Nb5Mo [Cmmm] / r²SCAN / enthalpy of formation: -0.04 eV atom⁻¹
K4CeSm3S8 [R-3m] / r2SCAN+rVV10 / enthalpy of formation: -2.17 eV atom⁻¹
BaRhGa6 [P4/mmm] / r²SCAN / enthalpy of formation: -0.50 eV atom⁻¹
Pd2RhGe [Fmmm] / r²SCAN / enthalpy of formation: -0.34 eV atom⁻¹
C42H30N2O2 [P-1] / r2SCAN+rVV10 / enthalpy of formation: 0.05 eV atom⁻¹
K2UI4Br2 [C2/m] / r2SCAN+U / enthalpy of formation: -1.53 eV atom⁻¹
La4PtSe3 [Cmmm] / r2SCAN+rVV10 / enthalpy of formation: -1.99 eV atom⁻¹
Ca5As2 [P-1] / r2SCAN+rVV10 / enthalpy of formation: -0.94 eV atom⁻¹
Li2PaF7 [C2/c] / r²SCAN / enthalpy of formation: -3.69 eV atom⁻¹
AcB3O6 [Ibam] / r²SCAN / enthalpy of formation: -2.97 eV atom⁻¹
ScZr2Cu3 [Cmmm] / r²SCAN / enthalpy of formation: -0.16 eV atom⁻¹
NbWMo2B4 [Amm2] / r²SCAN / enthalpy of formation: -0.57 eV atom⁻¹
GaHfS [P4/nmm] / r²SCAN / enthalpy of formation: -1.13 eV atom⁻¹
Na2CoSi4O10 [P-1] / r2SCAN+U / enthalpy of formation: -2.74 eV atom⁻¹
Ca2Au2Bi [Cmmm] / r2SCAN+rVV10 / enthalpy of formation: -0.84 eV atom⁻¹
UNi2P2 [I4/mmm] / r²SCAN / enthalpy of formation: -0.90 eV atom⁻¹
K2LiNpBr6 [P2_1/c] / r2SCAN+U / enthalpy of formation: -1.94 eV atom⁻¹
C13H11ClO4 [P-1] / r2SCAN+rVV10 / enthalpy of formation: -0.30 eV atom⁻¹
K3ScSb2S6 [C2/m] / r2SCAN+rVV10 / enthalpy of formation: -1.23 eV atom⁻¹
Tl2Mn2TiTe6 [C2/m] / r2SCAN+rVV10 / enthalpy of formation: -0.50 eV atom⁻¹
C25H34O3 [P1] / r2SCAN+rVV10 / enthalpy of formation: -0.16 eV atom⁻¹
C8H18N8O4S2 [P2_1/c] / r2SCAN+rVV10 / enthalpy of formation: -0.42 eV atom⁻¹
Na2AsTe2 [P2_12_12_1] / r2SCAN+rVV10 / enthalpy of formation: -0.68 eV atom⁻¹
Rb2UPuO6 [Fm-3m] / r2SCAN+U / enthalpy of formation: -3.00 eV atom⁻¹